Simulation summary

r2SCAN+rVV10 predicts that Cs2PbO3 (cesium lead oxide) (#63) has a shear modulus of 14 GPa and a Young's modulus of 39 GPa.
r2SCAN+rVV10 gives K3Au4Te4 (potassium gold telluride) (#187) (without spin polarization) a shear modulus of 12.3 GPa and a Young's modulus of 32.6 GPa.